Calculated properties

| crystal | space group | method | remark | result |
|---|---|---|---|---|
| CoAl6 | Cmcm, no. 63 | r2SCAN meta-GGA | - | magnetic moment per atom 0.00 μ_B/atom |
| V8Co | R-3, no. 148 | r2SCAN meta-GGA | the magnetic order is undecided | maximum magnetic moment on an individual atom 0.47 μB; magnetisation μ0M 0.07 T; absolute DOS spin polarization at EF 15 % |
| YCo4B | P6/mmm, no. 191 | r2SCAN+DMFT at 600 K with a fixed double counting | - | proportion of states on the magnetic ions at the poorer edge of the DMFT band gap, defined as 0 if the gap is absent or set by a broad band 0.00 %; average long-lived magnetic moment of the Co atoms from DMFT 0.38 μB |
| Cs2TaCl6 | Fm-3m, no. 225 | r2SCAN meta-GGA | - | theoretical density 3.87 g/cm^3; E_compound − E_competing phases -35 meV/atom; cohesive energy (E_coh) 3.88 eV atom⁻¹ |